First-principles data

Formula & Symmetry & System & Functional & Remark & Result & experiment \\
\hline
orthorhombic ZrO2 & #29 & (100) slab, 10.5 Å slab & DFT (r2SCAN) & doubtful: it includes the strain energy of another functional's geometry & surface energy σ 1.45 J m⁻² & ZrO2 (phase not stated): mean surface energy = 0.6 J/m² \\
Ga2TeSe & P-6m2 & neutral Ga-on-Se antisite, 32-atom cell & DFT (LDA) & doubtful: the moment doesn't fit the electron count, so bands are partly filled on this k-mesh & calculated electronic gap between occupied and empty levels 0.000 eV & - \\
TiIrO4 & P-421m & neutral Ir vacancy, 24-atom cell, from the pure elements & vdW-DF-cx & doubtful: it includes the strain energy of another functional's geometry & defect formation enthalpy ΔH_f 3.47 eV & - \\
ZrSnS2Se2 & - & sheet & DFT-PBEsol & - & a-axis length 3.667 angstrom; unit-cell parameter b 6.538 angstrom; nearest-neighbor distance averaged over all atoms 2.568 angstrom; z_max − z_min of the atomic positions 3.097 angstrom; average distance from Se to its 3 nearest neighbors 2.708 angstrom & - \\
monoclinic TiVSiGe & #6 & gallium incorporated on the germanium sublattice, (010) biaxial strain ε_∥ = -0.8% (ordered-cell indexing), 1 of 6 sublattice sites & DFT-PBEsol & - & D(E) averaged from about 0.4 eV below to about 0.4 eV above E_F 0.692 states/eV per atom & - \\
monoclinic Cd5HgS6 & #8 & (010) slab, 18.9 Å slab & DFT (r2SCAN) & - & surface energy σ 0.45 J m⁻² & - \\
In2AlGaSb4 & R3m & Si substituting for In (site 1 of 2), 1 in 8 & DFT-PBE & - & calculated electronic gap between occupied and empty levels 0.000 eV & - \\
NbSe2 & - & P substituting for Se in a sheet, under +0.5% of biaxial strain in its plane, 12.5% P & DFT (r2SCAN) & - & work function Φ 5.21 eV & - \\